When In4Ga3AlAs8 (P-4m2, tetragonal) (-1.5% uniaxial deformation along [110]) is calculated with GGA-PBEsol, the atomic volume is 25.3 Å^3/atom.
We ran DFT-LDA on HfCo6Sn (P4/mmm, tetragonal) and found that its D(E) averaged from about 0.2 eV below to about 0.2 eV above EF is 1.606 states/eV per atom, its spin polarization near the Fermi level is -51.33 % and its largest on-site spin moment is 1.089 Bohr magnetons.
We ran GGA-PBEsol on LaCrCl2F4 (I4/mmm, tetragonal) (+1% equibiaxial strain in (001)) and found that its atomic volume is 22.8 Å^3/atom.
When Ni3Sb (P63/mmc, hexagonal) (10 GPa) is calculated with r2SCAN meta-GGA, the a is 5.149 Å, the length of lattice vector c is 4.172 Å, the mass per unit volume is 10.33 g cm⁻³, the mean nearest-neighbour distance is 2.525 Å, the distance from antimony to the closest atom in its first coordination shell is 2.575 Å and the maximum first-shell bond length around antimony is 2.584 Å.
We ran GGA-PBEsol on RbPrS2 (R-3m, rhombohedral) and found that its theoretical band gap is 0.00 eV.
We ran r2SCAN meta-GGA on YPd2Bi (Pm-3m) (remark: doubtful) and found that its D(E) averaged from about 0.4 eV below to about 0.4 eV above EF is 0.340 states/eV per atom.
We ran rev-vdW-DF2 on Ti2VSe6 (C2/m, monoclinic) and found that its avg. NN distance at the Ti site (8 neighbors) is 2.763 Å.
Experiment gives unstrained Nb2CS2 (MXene) a band gap of 0 eV (a metal, no gap). We ran optB88-vdW on 1T-Nb2CS2 (P-3m1, trigonal) (shear strain of +1.5% between the [1-100] and [0001] directions) and found that its theoretical band gap is 0.00 eV.
We ran HSE06 hybrid DFT on Ru2Pt3Ag3 (Pmm2, orthorhombic) (remark: doubtful: it includes the strain energy of another functional's geometry) and found that its formation energy from the elements is 0.21 eV atom⁻¹.
We ran r2SCAN meta-GGA on SrYCuS2Se (Cmcm, orthorhombic) and found that its hole effective mass (harmonic mean over directions) is 0.644 m₀.
We ran r2SCAN meta-GGA on Ca3YNP2 (Immm, orthorhombic) (+0.75% uniaxial deformation along [001]) and found that its theoretical minimum direct band gap is 1.177 eV.
When Co2Pd2Fe3 (I4mm) is calculated with PET-OMat-S (machine-learned potential) (remark: doubtful: it relaxed to a cell whose proportions differ from the given one's by over 8%; without LO-TO splitting), the ω_max(Γ) is 261 cm^-1.
We ran optB88-vdW on Hf2VSi2Ge (Cmmm, orthorhombic) (remark: doubtful: it includes the strain energy of another functional's geometry) and found that its formation energy from the elements is -0.26 eV atom⁻¹.
When VWMoMn (P42/mmc, tetragonal) (-0.5% uniaxial deformation along [001]) is calculated with r2SCAN meta-GGA, the D(E) averaged from about 0.2 eV below to about 0.2 eV above EF is 0.367 states/eV per atom, the ΔE vs. the undeformed cell is 0.491 meV/atom and the uniaxial stress σ (positive in tension) is -2.157 GPa.
We ran r2SCAN-L on Ag7Ga2 (P-3m1, trigonal) and found that its D(E) averaged from about 0.2 eV below to about 0.2 eV above EF is 0.285 states/eV per atom.
We ran CHGNet 0.3.0 (machine-learned potential) on Ag2GeTe3 (Cmc21, orthorhombic) (-1.5% equibiaxial strain in (100)) (remark: doubtful: it relaxed to a cell whose proportions differ from the given one's by over 8%) and found that its atomic volume is 31.1 Å^3/atom.